DFT results

Compound  Space group  System  Functional  Remark  Result
CuAl2-type dichromium boride  -  under biaxial strain of -1% in the (001) plane  MACE-MPA-0 (machine-learned potential)  -  strain energy per atom 3.516 meV/atom; half-trace of the in-plane stress tensor (compression negative) -6.019 GPa
NbTlBa₂O₆  R3̄, No. 148  +1.6% strain applied along the [0001] axis  r2SCAN meta-GGA  -  strain energy per atom 1.874 meV/atom; uniaxial stress (tension positive) 2.514 GPa
α-gallium oxide  -  +6.75% shear deformation between [112̄0] and [11̄00]  PET-OMat-S (machine-learned potential)  -  strain energy per atom 13.82 meV/atom; shear component of the stress tensor 6.513 GPa
ZnHg₄Se₄Te  Imm2, No. 44  under biaxial strain of -2% in the (001) plane  SevenNet-l3i5 (machine-learned potential)  -  strain energy per atom 2.935 meV/atom; half-trace of the in-plane stress tensor (compression negative) -0.773 GPa
Hg4SSe2Te  R3m  -1.5% biaxial strain in the (10-10) plane  r2SCAN meta-GGA  -  strain energy per atom 2.573 meV/atom; half-trace of the in-plane stress tensor (compression negative) -0.932 GPa
tellurobismuthite (bismuth telluride)  -  +0.8% strain applied along the [0001] axis  rVV10  -  strain energy per atom 0.207 meV/atom; uniaxial stress (tension positive) 0.229 GPa
PbPd₂  P6₃/mmc, No. 194  under biaxial strain of -2% in the (0001) plane  r2SCAN meta-GGA  -  strain energy per atom 12.19 meV/atom; half-trace of the in-plane stress tensor (compression negative) -5.467 GPa
β-HgS  F-43m  -0.75% biaxial strain in the (001) plane  GGA-PBEsol  -  strain energy per atom 0.376 meV/atom; half-trace of the in-plane stress tensor (compression negative) -0.310 GPa
ZnS  P63mc  +2% biaxial strain in the (0001) plane  Stillinger-Weber (force field)  -  strain energy per atom 4.576 meV/atom; half-trace of the in-plane stress tensor (compression negative) 1.885 GPa
SrAl₂O₄ (strontium aluminate)  P2₁, No. 4  under biaxial strain of -1% in the (100) plane  MACE-MPA-0+D3(BJ) (machine-learned potential)  -  strain energy per atom 1.042 meV/atom; half-trace of the in-plane stress tensor (compression negative) -1.215 GPa
In₆AuNiCoPd  Pm, No. 6  +3% biaxial strain in (001), no Poisson relaxation  r2SCAN meta-GGA  doubtful  strain energy per atom 23.51 meV/atom
PbCo₂Mn  Fm3̄m, No. 225  +1.5% strain applied along the [001] axis  SevenNet-0 (machine-learned potential)  -  strain energy per atom 0.496 meV/atom; uniaxial stress (tension positive) 0.734 GPa
Ni₄Zr₃Ge₄  Immm, No. 71  under biaxial strain of +1.2% in the (001) plane  SevenNet-l3i5 (machine-learned potential)  -  strain energy per atom 3.630 meV/atom; half-trace of the in-plane stress tensor (compression negative) 3.108 GPa
Ni₂FeCa₄C₅  C2/m, No. 12  under biaxial strain of +3% in the (001) plane  GGA-PBEsol  not the ground state; doubtful  strain energy per atom 8.107 meV/atom
Y2C electride  R-3m  +1.8% shear strain between [0001] and [11-20]  MACE-MPA-0 (machine-learned potential)  -  strain energy per atom 0.148 meV/atom; shear component of the stress tensor 0.118 GPa
Hg3Zn3Se4Te2  Cm  +1.6% biaxial strain in the (100) plane  GGA-PBEsol  -  strain energy per atom 2.796 meV/atom; half-trace of the in-plane stress tensor (compression negative) 1.047 GPa
PtSnO₄  Cmmm, No. 65  under biaxial strain of +0.75% in the (100) plane  r2SCAN+D3(BJ)  -  strain energy per atom 2.392 meV/atom; half-trace of the in-plane stress tensor (compression negative) 4.399 GPa
TiSn2Pt2Se10  P3m1  +2.4% uniaxial strain along [1-100], other dimensions held  rev-vdW-DF2  -  strain energy per atom 4.796 meV/atom; uniaxial stress (tension positive) 2.786 GPa
Ti₂Hf₃S₅Se₅  Cm, No. 8  under biaxial strain of -1% in the (010) plane  BEEF-vdW  -  strain energy per atom 1.184 meV/atom; half-trace of the in-plane stress tensor (compression negative) -0.674 GPa
Ti₂Br₃ClI₂  Pm, No. 6  +4.5% shear deformation between [001] and [010]  r2SCAN+D3(BJ)  -  strain energy per atom 1.099 meV/atom; shear component of the stress tensor 0.261 GPa
In₂Al₄As₅Bi  P3m1, No. 156  -2.25% biaxial strain in (0001), no Poisson relaxation  AM05  -  strain energy per atom 12.43 meV/atom; half-trace of the in-plane stress tensor (compression negative) -3.523 GPa
paratellurite (tellurium dioxide)  -  +1% strain applied along the [001] axis  GGA-PBEsol  -  strain energy per atom 0.445 meV/atom; uniaxial stress (tension positive) 1.111 GPa
Mo₂As₃  C2/m, No. 12  under biaxial strain of -1.6% in the (001) plane  PET-MAD-S 1.6 (machine-learned potential)  -  strain energy per atom 6.075 meV/atom; half-trace of the in-plane stress tensor (compression negative) -3.434 GPa
Al₆Cu₂NiPt  P3m1, No. 156  under biaxial strain of +0.5% in the (0001) plane  EAM (force field)  -  strain energy per atom 0.346 meV/atom; half-trace of the in-plane stress tensor (compression negative) 0.696 GPa
Al4N2AsSb  Pmm2  +1% biaxial strain in the (100) plane  r2SCAN meta-GGA  doubtful: the k-mesh, or the interpolation on it, may be too coarse  strain energy per atom 2.303 meV/atom; half-trace of the in-plane stress tensor (compression negative) 1.960 GPa
Sc4SiGeO10  I-4m2  +3% shear strain between [110] and [001]  rigid-ion Morse (force field)  -  strain energy per atom 3.456 meV/atom; shear component of the stress tensor 2.886 GPa
Mg₄Ba₄AsP₃O₂  Amm2, No. 38  under biaxial strain of -1.5% in the (010) plane  GGA-PBEsol  -  strain energy per atom 4.330 meV/atom; half-trace of the in-plane stress tensor (compression negative) -2.061 GPa
SrZnF4  I41/a  +1.5% biaxial strain in the (100) plane  CHGNet 0.3.0 (machine-learned potential)  -  strain energy per atom 1.205 meV/atom; half-trace of the in-plane stress tensor (compression negative) 0.928 GPa
Al₆TiNi₃Pt₂  Amm2, No. 38  +2.25% strain applied along the [100] axis  SevenNet-0 (machine-learned potential)  doubtful: it relaxed to a cell whose proportions differ from the given one's by over 8%  strain energy per atom 1.460 meV/atom; uniaxial stress (tension positive) 1.359 GPa
Si₄Ge₃Sn  Pmm2, No. 25  under biaxial strain of +1.5% in the (010) plane  GGA-PBEsol  -  strain energy per atom 5.123 meV/atom; half-trace of the in-plane stress tensor (compression negative) 2.427 GPa
SiGe3N4O2  P1  +4.5% biaxial strain in the (001) plane  r2SCAN meta-GGA  doubtful: two programs disagree under PBEsol  strain energy per atom 39.15 meV/atom
wurtzite gallium phosphide  -  +1.12% shear deformation between [11̄00] and [112̄0]  SevenNet-0 (machine-learned potential)  -  strain energy per atom 0.234 meV/atom; shear component of the stress tensor 0.324 GPa